formula	space group	case	theory	vacuum work function [eV]
Ag₃IrY₄	#123	(110) face, 4.9 Å film	HSE06	3.1